Simulation summary

SiO₂ (amorphous, densified), one Ar atom, one amorphous cell, at its Si7O7 ring bottleneck, nearest atom 1.83 Å from the center in the gas-free matrix, minimum penetrant–matrix distance Ar–O 2.43 Å | rev-vdW-DF2 on r2SCAN+rVV10 geometries (remark: not checked against measurements; the glass is a bond-switching model) | percolation barrier for permeation through the glass, measured from the free gas 3.05 eV | Ea for diffusion (highest transition state on the easiest route through the glass vs. the most stable site) 2.66 eV